Within r2SCAN+rVV10, MoCl5 adsorbed on a full inhibitor layer of benzotriazole (bound by benzotriazole + OH* → C6H4N3* + H2O; 2.1 per nm²) on amorphous SiO2 with 4.1×10¹⁴ OH/cm² (1.45 nm² cell) (remark: one patch of a glass that a learned potential made; the slab has a lower form) is found to have a shortest molybdenum–oxygen distance, from the molecule to the surface of 2.23 Å, a h(Mo) of the precursor above the uppermost heavy atom of the unperturbed layer of -1.3 Å and a q_Bader of the adsorbed molecule of -0.12 e.
CHF3 on beta-Si3N4 (0001) having 6.0 OH/nm² plus 6.0 NH/nm² (coverage 0.67 per nm², intact) was studied in r2SCAN+rVV10 (remark: not checked against measurements; the surface is metastable, as it has a lower form), where its energy of adsorption, negative when adsorption is favorable equals -0.36 eV.
Within rev-vdW-DF2, the dissociation of adsorbed CH3C(O)CHC(CH2)O into adsorbed CH3CCHC(CH2)O and O on Co/Si-terminated CoSi(100) at a preadsorbed Si coverage of 15.4 nm⁻² (1.17 nm² cell) (remark: not checked against measurements; the surface itself rearranges; an adsorbed state may be short-lived) is found to have a reaction energy with each species adsorbed separately of -1.17 eV.
Within ωB97M-V/C-PCM//B3LYP-D4, the aqueous oxidation of the Si-H bond of Si(OSiH3)2(SiH3)-H (a cluster model of silicon's native oxide) by peracetic acid (3 further explicit waters, etchant at 1 mol/L, multistep oxidation) (remark: this method missed its lab check) is found to have a Gibbs energy change ΔG for forming the prereaction complex from the separated reactants at 25 °C of 35.9 kJ mol⁻¹, a free energy of activation from the separated reactants to the first transition state at 25 °C (Si–O bond formation with 2 hydrogen transfers) of 83.9 kJ mol⁻¹, a Gibbs free energy of the intermediate (adduct) relative to the separated reactants at 25 °C of 73.7 kJ mol⁻¹, a ΔG(25 °C) for separated reactants → TS2 (Si–H and O–O cleavage with H–O formation and H transfer) of 114.3 kJ mol⁻¹ and a relative Gibbs energy of the post-reaction complex (25 °C, separated reactants as zero) of -430.5 kJ mol⁻¹.